aluminium arsenide (AlAs) in F-43m, #216, magnesium on the aluminum sublattice at the Al-core 90° Shockley partial dislocation, Burgers vector 1/6⟨112⟩, line along ⟨110⟩, glide plane (111), core structure: glide set, with the double-period reconstruction, one defect per 16.1 Å of line | r2SCAN | distance from Mg to its nearest atom (at the core, charge +1) 2.53 Å | Löwdin charge of Mg (at the core, charge +1) 1.44 e | distance of its best site from the core's centre (charge +1) 2.9 Å | excess Voronoi volume of its best site in the clean core (charge +1) 5.0 %